Simulation summary

| compound | space group | system | functional | remark | result | experiment |
|---|---|---|---|---|---|---|
| As1 Hg1 Li1 | Pnma | - | r2SCAN with spin-orbit coupling | - | inversion energy by r2SCAN (negative if inverted) -0.59 eV | - |
| monoclinic silver monoxide | - | - | HSE06 | - | calculated least direct gap 1.09 eV | - |
| Mg1 Ni1 Pt1 S4 Zn1 | P4_2mc | - | r2SCAN+rVV10 | - | density 5.08 g/cm³; energy above competing phases 127 meV/atom; cohesive energy 4.15 eV/atom | - |
| Mn1 Sc4 | I4/m | spin-paired calculation | r²SCAN | - | density 3.66 g/cm³; cohesive energy 3.72 eV/atom; states at Fermi level 0.843 per eV per atom | - |
| C2 Mn1 O6 Sr1 | P2_1/m | - | r2SCAN+U | - | volume 11 Å³ per atom | - |
| strontium dichloride | P4_2/mnm | - | r²SCAN | - | energy of formation -2.8 eV per atom | SrCl2 (Fm-3m): formation enthalpy -829 kJ/mol (298 K) |
| MgFeCo2 | R-3m | - | r²SCAN | - | largest atomic moment 2.89 μB; magnetisation 1.30 T; size of the spin polarisation at Fermi level 63 %; lead of parallel spins over the best other order 118 meV per magnetic atom | - |
| niobium trisulphide-HP | - | - | r2SCAN+rVV10 | - | bulk modulus 53 GPa | - |
| Cd5 F5 H6 O7 Tl1 | Pm | (11-2) face | r2SCAN+rVV10 | - | surface energy 0.7 J/m² | - |
| Al4 Fe1 Ru5 | P4/mmm | - | r²SCAN | - | net moment 0.0 μB per atom | - |
| FeRu | P-6m2 | - | r²SCAN | - | volume 13 Å³ per atom | - |
| Mo1 O4 Sb1 | Pna2_1 | - | r2SCAN+rVV10 | the magnetic order is undecided | net moment 0.2 μB per atom | - |